Q: What does binary-encounter-Bethe (BEB) theory on G0W0 levels//ωB97X-D3(BJ) give for gaseous NiCl(OH) (name: chloro(hydroxo)nickel) (remark: not checked against measurements)?
A: The electron-impact total ionization cross section (TICS) at 12 eV is 0.0826 Å², the electron-impact total ionization cross section (TICS) at 15 eV is 1.01 Å², the electron-impact total ionization cross section (TICS) at 20 eV is 2.67 Å², the electron-impact total ionization cross section (TICS) at 30 eV is 5.06 Å², the electron-impact total ionization cross section (TICS) at 50 eV is 7.37 Å² and the electron-impact total ionization cross section (TICS) at 70 eV is 8.15 Å².